DFT results

| formula | case | functional | remark | shortest distance from the molecule's Cl to the surface's Ni [Å] | shortest distance from the molecule's Hf to the surface's Si [Å] | height of the precursor's Hf above the undisturbed layer's top heavy atom [Å] | net Bader charge of the adsorbed molecule [e] |
|---|---|---|---|---|---|---|---|
| NiSi(010) without adsorbates, in the Pnma convention that takes b as the shortest axis | HfCl4 adsorbed on a full inhibitor layer of aniline (bound by aniline → C6H6N* + H*; 2.7 per nm²), less one molecule per cell,, 1.13 nm² of surface per supercell | r2SCAN+rVV10 | the slab has a lower form | 2.44 | 2.70 | -2.0 | -0.38 |